Calculations on MgSnO3 (C2/m) with HSE yield a theoretical energy gap of 3.9 eV. When MgSnO3 (phase not stated) is measured, the optical gap is 3.38 eV (film, direct allowed, spray-deposited from 1:1 Mg:Sn solution, annealed at 500 C, Tauc plot). Calculations on OSe2VY (C2/m, #12) (under 10 GPa pressure) with DFT-LDA yield a theoretical energy gap of 0.0 eV. With HSE, we obtain for BiO12Y6 (R-3, #148) ((11-20) in-plane biaxial strain of -3%) a theoretical energy gap of 0.0 eV. With SG4, we obtain for AlGeSc (I4/mmm, #139) a theoretical energy gap of 0.0 eV. Calculations on Ca6S5Se (C2/m) (at 2 GPa) with HSE yield a theoretical energy gap of 3.2 eV. Calculations on AuPt2Zn3 (P4/mmm, #123) (under 4.5 GPa pressure) with OFR2 yield a theoretical energy gap of 0.0 eV. With r²SCAN, we obtain for AgAuBa2Sb2 (Pc, #7) (remark: doubtful: the gap is so narrow that the bands may be crossed or inverted) a theoretical energy gap of 0.0 eV. Calculations on Mg2O5Zn3 (Cm, #8) with BEEF-vdW yield a theoretical energy gap of 1.7 eV. Experimentally, Zn0.6Mg0.4O (alloy, wurtzite, P63mc) has an optical gap of 4.35 eV (film, 298 K, approximate, excitonic absorption edge, barrier layers, optical transmittance).